Computed values

An O<sub>i</sub> center in Co (cobalt) [P6<sub>3</sub>/mmc] (FM, p_H<sub>2</sub>O = p_H<sub>2</sub> = 1 bar, compound phases excluded) was studied in PBEsol on rescaled RPBE geometries (remark: the same calculation in RPBE missed its lab check on heats of solution), where its log₁₀ c<sub>eq</sub> (dissolved O atoms per host atom, T = 100 °C) equals -33.7, its log₁₀ c<sub>eq</sub> (dissolved O atoms per host atom, T = 400 °C) equals -19.6 and its log₁₀ c<sub>eq</sub> (dissolved O atoms per host atom, T = 800 °C) equals -12.9.
Within rev-vdW-DF2, SiH3(NMe2) adsorbed on Ru(0001), with a full layer of H in fcc hollows (coverage 0.99 per nm², intact) (remark: not checked against measurements) is found to have an adsorption energy (negative if bound) of -0.42 eV.